First-principles data

When a F–vacancy defect pair (F_O–V_O) in α-Al₂O₃ in R3̄c, No. 167 (charge 0, spin 1/2, about C1 symmetry, nucleus: Al with 4 O at 1.84 to 1.97 Å and 1 F at 2.07 Å, 2.62 Å from the atom with the most spin) is calculated with HSE06 (remark: the isotropic part lacks core polarization), the smallest-magnitude principal component of A(²⁷Al) is 686 MHz, the principal ²⁷Al hyperfine coupling of second-largest magnitude is 687 MHz and the aluminum-27 A-tensor principal value with the largest magnitude is 761 MHz. When a vacancy of N next to interstitial H in wurtzite AlN in P63mc (charge -1, spin 1/2, about C1 symmetry, nucleus: Al with 4 N at 1.87 to 1.89 Å, 3.08 Å from the atom with the most spin) is calculated with HSE06 (remark: the isotropic part lacks core polarization), the smallest-magnitude principal component of A(²⁷Al) is 18.2 MHz, the principal ²⁷Al hyperfine coupling of second-largest magnitude is 18.4 MHz and the aluminum-27 A-tensor principal value with the largest magnitude is 23.5 MHz.